First-principles data

Crystal & Space group & experiment & Theory & Remark & Result \\
\hline
orthorhombic TiGeO$_{4}$ & Cmmm & - & r2SCAN+rVV10 & - & formation energy -2.63 eV per atom \\
orthorhombic LiMnVO$_{4}$(100) surface & Cmcm & - & r2SCAN+U & - & surface energy 0.71 J/m² \\
triclinic TlAgPbAs$_{2}$S$_{5}$ & P$\bar{1}$ & - & r2SCANh & - & electronic permittivity 7.22; lowest optical vibration at Γ 20 cm⁻¹; highest vibration at Γ, with the longitudinal shift 387 cm⁻¹ \\
tetragonal Ag$_{2}$CdGeS$_{4}$ & I$\bar{4}$ & Ag2CdGeS4 (orthorhombic, Pna2_1, Pna21): band gap = 2.32 eV & HSE06 & - & calculated band gap 1.96 eV \\
orthorhombic Th$_{2}$Ge$_{3}$Sb & Cmmm & - & r2SCAN & - & density 9.06 g/cm³; energy above competing phases 8 meV/atom; cohesive energy 5.07 eV/atom; states at Fermi level 0.36 per eV per atom \\
B2 MgO & - & - & PBE0 & - & magnetic moment 0.00 μB per atom \\
orthorhombic CaZn$_{2}$ & Imma & - & revTPSS & - & density 4.69 g/cm³; states at Fermi level 0.48 per eV per atom \\
yttrium aluminium monoclinic (Y$_{4}$Al$_{2}$O$_{9}$) & - & - & r2SCAN & - & formation energy -3.70 eV per atom \\
rhombohedral La$_{6}$IrO$_{12}$ & R$\bar{3}$ & - & r2SCAN & the magnetic order is undecided & largest atomic moment 1.23 μB; magnetisation 0.11 T; lead of parallel spins over the best other order -1 meV per magnetic atom \\
tetragonal ordered Mg$_{0.25}$Zn$_{0.75}$Te & I$\bar{4}$2m & - & r2SCAN & - & lattice thermal conductivity in its best direction at 300 K by the Boltzmann equation in r2SCAN 12.74 W/(m K) \\
hexagonal KAuTe & P6$_{3}$/mmc & - & r2SCAN & - & width of the hyperbolic range of photon energy 0.00 eV; chroma C* 3.2; lightness L* 56; redness a* 1; yellowness b* -3; share of sunlight that a flat surface absorbs 74 % \\
monoclinic AgZnGaTe$_{3}$ & Cm & - & HSE06+D3 & - & calculated least direct gap 1.07 eV; calculated band gap with spin-orbit coupling 0.92 eV; density 6.04 g/cm³; energy above competing phases 18 meV/atom \\